Calculated properties

Cl replacing O neighboring Ca replacing Zr (Cl(O)–Ca(Zr)) in monoclinic ZrO2 (charge -2, spin 1/2, on the O site with 3 Zr at a mean 2.09 Å, about C1 symmetry, nucleus: Cl with 2 Zr at 2.44 to 2.47 Å, 3 O at 2.62 to 2.78 Å and 1 Ca at 2.66 Å, part of the defect, 2.47 Å from the atom with the most spin) was studied in PBEsol on HSE06 geometries (remark: the isotropic part lacks core polarization; in a test radical the isotropic part was over 25% off the all-electron value), where its isotropic ³⁵Cl hyperfine coupling a equals -1.55 MHz and its axial ³⁵Cl hyperfine coupling b (A∥ = a + 2b) equals -0.35 MHz.